Simulation summary

B20 NiSi [P213, #198], Ti_Si defect, 1 out of 16 by DFT (r2SCAN) -> average DOS within approximately ±0.4 eV of the Fermi level 0.398 states/eV per atom